DFT results

| formula | space group | system | theory | defect formation energy [eV] |
|---|---|---|---|---|
| Cr4AlB6 | Cmmm | neutral B vacancy, site 4j at 0 0.23 0.5, B-rich | r²SCAN | 1.56 |
| MnP-type PtSi | - | neutral platinum vacancy (V(Pt)), Pt-rich | r²SCAN | 1.79 |
| delafossite AgAlO2 | R-3m | neutral O vacancy, O-rich | r²SCAN | 5.01 |
| B2MgO6Sn | R-3 | neutral boron vacancy (V(B)), B-rich | r²SCAN | 10.31 |